DFT results

At the revPBE level, tetragonal NbZrN2 (space group P4/mmm) shows a density of states within about 0.2 eV of the Fermi level of 0.454 states/eV per atom and a mean Fermi velocity of 8.300 10⁵ m/s.
At the DFT-r2SCAN level, CsCl-type TlMg shows a density of states within about 0.2 eV of the Fermi level of 0.341 states/eV per atom and a mean Fermi velocity of 14.54 10⁵ m/s.
According to revPBE, Si4Ge3 (space group C2/m) has a density of states within about 0.2 eV of the Fermi level of 0.333 states/eV per atom.
At the DFT (LDA) level, monoclinic ordered Ta0.5Nb0.5As0.25P0.75 (space group C2) (+2% uniaxial deformation along [100], cell otherwise fixed) (remark: doubtful) shows a density of states within about 0.2 eV of the Fermi level of 0.107 states/eV per atom.
According to DFT-PBE, TiCuAl4 (space group Amm2) (+1% biaxial strain in the (001) plane) has a density of states within about 0.2 eV of the Fermi level of 0.333 states/eV per atom, an energy relative to the unstrained cell of 1.550 meV/atom and a mean in-plane stress, positive in tension of 1.808 GPa.
At the DFT (LDA) level, B2 ZnY shows a density of states within about 0.2 eV of the Fermi level of 1.162 states/eV per atom and a mean Fermi velocity of 2.783 10⁵ m/s.
At the DFT (LDA) level, orthorhombic NiCoB2 (space group Amm2) (+1.5% (001) biaxial strain) shows a density of states within about 0.2 eV of the Fermi level of 0.527 states/eV per atom and a mean Fermi velocity of 3.259 10⁵ m/s.
At the rSCAN level, rhombohedral SnPb (space group R-3m) shows a density of states within about 0.2 eV of the Fermi level of 0.488 states/eV per atom and a mean Fermi velocity of 14.11 10⁵ m/s.
At the DFT (LDA) level, BaSnO2S (space group P4/mmm) (at 6 GPa) (remark: doubtful) shows a density of states within about 0.2 eV of the Fermi level of 0.075 states/eV per atom.
At the DFT-PBE level, orthorhombic Ta2NbHfSi2 (space group Amm2) (P = 6 GPa) shows a density of states within about 0.2 eV of the Fermi level of 0.676 states/eV per atom.
At the DFT-PBEsol level, LiGaHf2O6 (space group P4/mmm) (on the lattice of LiGaTi2O6) shows a density of states within about 0.2 eV of the Fermi level of 0.357 states/eV per atom.
At the DFT-PBEsol level, monoclinic Pt3Pd3FeMn (space group P2/m) shows a density of states within about 0.2 eV of the Fermi level of 0.786 states/eV per atom, a spin polarisation near the Fermi level of -2.34 % and a largest spin moment on one atom of 3.733 μB.
At the DFT-PBE level, hexagonal ordered W0.5Mo0.5Ru3 (space group P-6m2) ([1-100] axis strained uniaxially by -1.5%) shows a density of states within about 0.2 eV of the Fermi level of 1.037 states/eV per atom, an energy relative to the unstrained cell of 4.624 meV/atom and a uniaxial stress, positive in tension of -6.681 GPa.
According to DFT-PBE, cubic IrMgSr2O6 (space group Fm-3m) ((111) in-plane biaxial strain of +2%, no out-of-plane cell relaxation) has a density of states within about 0.2 eV of the Fermi level of 0.716 states/eV per atom, an energy relative to the unstrained cell of 8.631 meV/atom and a mean in-plane stress, positive in tension of 5.532 GPa.
According to DFT-PBEsol, Pt2NiCu3 (space group Cm) (-3% biaxial strain in the (001) plane) (remark: doubtful: the average over energy may be far from the value at the Fermi level itself, and can even change the other way) has a density of states within about 0.2 eV of the Fermi level of 0.697 states/eV per atom.
According to DFT-PBEsol, CoNi3Ge4 (space group Pm) has a density of states within about 0.2 eV of the Fermi level of 0.332 states/eV per atom.